Calculated properties

1. manganese cobalt silicide Mn2Co3Si in P63/mmc: r2SCAN bulk modulus K 167 GPa